Computed values

According to r2SCAN, MoPt [P4/mmm] has a net magnetic moment of 0.00 μB/atom.

At the PBEsol level, HfNiGe [Pnma] shows a net magnetic moment of 0.00 μB/atom.

At the HSE06 level, ordered Sc1.5In0.5N [P63/mmc] shows a net magnetic moment of 0.00 μB/atom.

At the r2SCAN level, Ba2YNi3O7 [Pmmm] shows a net magnetic moment of 0.02 μB/atom.

At the HSE06 level, stillwellite (CeSiBO5) [P31] (remark: the magnetic order is undecided) shows a net magnetic moment of 0.12 μB/atom.

According to r²SCAN+rVV10, Cu4HfTe4 [I-42m] has a net magnetic moment of 0.00 μB/atom.

At the r2SCAN level, Pr3Pd2PtAl3 [P-62m] (remark: 4f moments left out) shows a net magnetic moment of 0.00 μB/atom.

According to r2SCAN, ThPtSn [F-43m] has a net magnetic moment of 0.00 μB/atom.

At the r²SCAN+U level, Mg4FeO5 [C2/m] shows a net magnetic moment of 0.00 μB/atom.

At the r2SCAN level, RbMn2Te4 [P2/m] (remark: the magnetic order is undecided) shows a net magnetic moment of 1.01 μB/atom.

At the r²SCAN+U level, double perovskite NiMnSc2O6 shows a net magnetic moment of 0.50 μB/atom.

According to PBEsol, ThIr3B2 [P6/mmm] has a net magnetic moment of 0.00 μB/atom.